DFT results

crystal & system & method & remark & result \\
\hline
hydrogenated amorphous silicon, with 10% H (modelled as H12Si108) & one Kr atom, at one cell's lowest site, centred 2.48 Å from the nearest atom of the undisturbed glass, closest contact Kr to H 2.69 Å, at rest & r²SCAN+rVV10 & a learned potential made the glass & harmonic wavenumber ν̃ of the highest-frequency guest mode in a rigid glass matrix 90 1/cm; 2nd highest harmonic eigenfrequency of the guest with the glass immobilised 60 1/cm; 3rd highest harmonic frequency of the guest (host atoms fixed) 40 1/cm \\
amorphous CaMgSi2O6 & one H2 molecule, at one cell's lowest site, centred 2.13 Å from the nearest atom of the undisturbed glass, closest contact H to O 2.17 Å, at rest & r²SCAN+rVV10 & a learned potential made the glass; bonds of the glass change & harmonic wavenumber ν̃ of the highest-frequency guest mode in a rigid glass matrix 4200 1/cm; 2nd highest harmonic eigenfrequency of the guest with the glass immobilised 760 1/cm; 3rd highest harmonic frequency of the guest (host atoms fixed) 630 1/cm; 4th highest guest harmonic frequency in the frozen-host approximation 590 1/cm; 5th highest guest harmonic frequency in the frozen-host approximation 390 1/cm; 6th highest guest harmonic frequency in the frozen-host approximation 280 1/cm \\
a-GeS$_2$ & one CH4 molecule, at one cell's bottleneck, centred 2.38 Å from the nearest atom of the undisturbed glass, closest contact H to S 2.37 Å, at the transition state & r²SCAN+rVV10 & a learned potential made the glass; the top is approximate, as no saddle converged & harmonic wavenumber ν̃ of the highest-frequency guest mode in a rigid glass matrix 3200 1/cm; 2nd highest harmonic eigenfrequency of the guest with the glass immobilised 3170 1/cm; 3rd highest harmonic frequency of the guest (host atoms fixed) 3130 1/cm; 4th highest guest harmonic frequency in the frozen-host approximation 3020 1/cm; 5th highest guest harmonic frequency in the frozen-host approximation 1540 1/cm; 6th highest guest harmonic frequency in the frozen-host approximation 1530 1/cm \\
hydrogenated amorphous silicon carbonitride (a-SiCN:H, 21 at.% H, Si$_{46}$N$_{32}$C$_{26}$H$_{28}$ cell) & one CH4 molecule, at one cell's bottleneck, in a ring of 10 Si, 6 C and 4 N atoms, centred 1.82 Å from the nearest atom of the undisturbed glass, closest contact H to H 1.73 Å, at the transition state & r²SCAN+rVV10 & the glass is a bond-switching model; for the intact gas, which may also react with the glass & 7th highest guest harmonic frequency in the frozen-host approximation 1340 1/cm; 8th highest guest harmonic frequency in the frozen-host approximation 1340 1/cm; 9th highest guest harmonic frequency in the frozen-host approximation 1330 1/cm; 10th highest guest harmonic frequency in the frozen-host approximation 590 1/cm; 11th highest guest harmonic frequency in the frozen-host approximation 400 1/cm; 12th highest guest harmonic frequency in the frozen-host approximation 340 1/cm \\
a-TiSi$_2$O$_6$ & one CO2 molecule, at one cell's bottleneck, in a ring of 1 Ti, 7 Si and 8 O atoms, centred 1.98 Å from the nearest atom of the undisturbed glass, closest contact C to O 2.42 Å, at the transition state & r²SCAN+rVV10 & a learned potential made the glass; for the intact gas, which may also react with the glass & harmonic wavenumber ν̃ of the highest-frequency guest mode in a rigid glass matrix 2400 1/cm; 2nd highest harmonic eigenfrequency of the guest with the glass immobilised 1340 1/cm; 3rd highest harmonic frequency of the guest (host atoms fixed) 630 1/cm; 4th highest guest harmonic frequency in the frozen-host approximation 580 1/cm; 5th highest guest harmonic frequency in the frozen-host approximation 270 1/cm; 6th highest guest harmonic frequency in the frozen-host approximation 250 1/cm \\
a-GeSe$_2$ & one NH3 molecule, at one cell's bottleneck, centred 2 Å from the nearest atom of the undisturbed glass, closest contact H to Se 2.40 Å, at the transition state & r²SCAN+rVV10 & a learned potential made the glass; a lower path may be missing; the top is approximate, as no saddle converged & harmonic wavenumber ν̃ of the highest-frequency guest mode in a rigid glass matrix 3510 1/cm; 2nd highest harmonic eigenfrequency of the guest with the glass immobilised 3460 1/cm; 3rd highest harmonic frequency of the guest (host atoms fixed) 3350 1/cm; 4th highest guest harmonic frequency in the frozen-host approximation 1620 1/cm; 5th highest guest harmonic frequency in the frozen-host approximation 1600 1/cm; 6th highest guest harmonic frequency in the frozen-host approximation 1180 1/cm \\
a-As$_2$Se$_3$ & one CH4 molecule, at one cell's lowest site, centred 2.97 Å from the nearest atom of the undisturbed glass, closest contact H to Se 2.78 Å, at rest & r²SCAN+rVV10 & a learned potential made the glass & 7th highest guest harmonic frequency in the frozen-host approximation 1310 1/cm; 8th highest guest harmonic frequency in the frozen-host approximation 1300 1/cm; 9th highest guest harmonic frequency in the frozen-host approximation 1290 1/cm; 10th highest guest harmonic frequency in the frozen-host approximation 270 1/cm; 11th highest guest harmonic frequency in the frozen-host approximation 250 1/cm; 12th highest guest harmonic frequency in the frozen-host approximation 170 1/cm \\
amorphous SnO2 & one Ne atom, at one cell's lowest site, centred 2.35 Å from the nearest atom of the undisturbed glass, closest contact Ne to O 2.45 Å, at rest & r²SCAN+rVV10 & a learned potential made the glass & harmonic wavenumber ν̃ of the highest-frequency guest mode in a rigid glass matrix 240 1/cm; 2nd highest harmonic eigenfrequency of the guest with the glass immobilised 220 1/cm; 3rd highest harmonic frequency of the guest (host atoms fixed) 180 1/cm \\